Simulation summary

PBE predicts that ordered In0.5Ga0.5Se (space group No. 123) has a volume of 23.7 Å³ per atom.

MACE-MPA-0 (machine-learned potential) predicts that Sc3Al2N5 (space group C2/m) has a volume of 10.3 Å³ per atom.

PBEsol predicts that La4Hf3TiO14 (space group No. 166) has a volume of 13.6 Å³ per atom.

PET-OMAD-S (machine-learned potential) gives ScInN2 (space group P3m1) a volume of 14.5 Å³ per atom.